formula	symmetry	method	result
intermetallic Co4Ni15Al	P4/mmm	r2SCAN	average Bader charge of Co 0.24 e; average Bader charge of Ni -0.20 e; average Bader charge of Al 2.05 e
C8H5F	P21	r2SCAN+rVV10	average Bader charge of H 0.08 e
NiPd3Cu2	Cmmm	r2SCAN	average Bader charge of Ni 0.39 e; average Bader charge of Pd -0.29 e; average Bader charge of Cu 0.24 e
Na2CrPuS4 (sodium chromium plutonium sulfide)	P2/m	r2SCAN	average Bader charge of Na 0.86 e; average Bader charge of Cr 1.41 e; average Bader charge of Pu 1.80 e; average Bader charge of S -1.23 e
KIn2WF8 (potassium indium tungsten fluoride)	C2/m	r2SCAN+U	average Bader charge of K 0.90 e; average Bader charge of In 1.23 e; average Bader charge of W 2.73 e; average Bader charge of F -0.76 e
BaPr2CoS5	I4/mcm	r2SCAN	average Bader charge of Ba 1.54 e; average Bader charge of Pr 1.95 e; average Bader charge of Co 0.89 e; average Bader charge of S -1.26 e
La3CuGe3 (lanthanum copper germanide)	Imm2	r2SCAN	average Bader charge of La 1.34 e; average Bader charge of Cu -0.55 e; average Bader charge of Ge -1.16 e
K3Sr2NpSe6 (potassium strontium neptunium selenide)	C2/m	r2SCAN+rVV10	average Bader charge of K 0.80 e; average Bader charge of Sr 1.50 e; average Bader charge of Np 1.92 e; average Bader charge of Se -1.22 e
intermetallic FeAl5	I4/mcm	r2SCAN	average Bader charge of Fe -4.56 e
Cs3Bi3NpSe8 (cesium bismuth neptunium selenide)	R-3m	r2SCAN+rVV10	average Bader charge of Cs 0.79 e; average Bader charge of Bi 1.20 e; average Bader charge of Np 1.90 e; average Bader charge of Se -0.98 e
K2CoTe3O12	R-3m	r2SCAN	average Bader charge of K 0.91 e; average Bader charge of Co 1.76 e; average Bader charge of Te 3.46 e; average Bader charge of O -1.16 e
intermetallic TiMn	Fd-3m	r2SCAN	average Bader charge of Ti 0.66 e; average Bader charge of Mn -0.66 e
Rb2RuCl6 (rubidium ruthenium chloride)	Fm-3m	r2SCAN+rVV10	average Bader charge of Rb 0.88 e; average Bader charge of Ru 1.42 e; average Bader charge of Cl -0.53 e
K2CeBiTe4	P2/m	r2SCAN+rVV10	average Bader charge of K 0.79 e; average Bader charge of Ce 1.72 e; average Bader charge of Bi 0.92 e; average Bader charge of Te -1.05 e
intermetallic MnNi2Pd8	C2/m	r2SCAN	average Bader charge of Mn 0.96 e; average Bader charge of Ni 0.37 e; average Bader charge of Pd -0.21 e